Computed values

Compound	Symmetry	Method	E_form [eV/atom]
Ni2GaP	P21/c	PBEsol	-0.55
Co1 Cu2	No. 187	PBEsol	0.11